Calculated properties

We ran GGA-PBEsol on the W_{Mn} defect in B2 MnNi (doped with 3.7% tungsten) and found that its electronic density of states near the Fermi level (within about 0.4 eV) is 0.887 states/eV per atom, its spin polarisation of the electronic states near the Fermi level is -35.31 %, its total spin moment m_s of the cell is 109.2 μ_B and its largest on-site spin moment is 3.407 μ_B.
We ran GGA-PBEsol on the Ir_{Fe} defect (8-fold site) in η-Fe5Si3 (1 of 20 replaced) and found that its electronic density of states near the Fermi level (within about 0.4 eV) is 0.849 states/eV per atom, its spin polarisation of the electronic states near the Fermi level is -35.27 %, its total spin moment m_s of the cell is 28.23 μ_B and its largest on-site spin moment is 1.800 μ_B.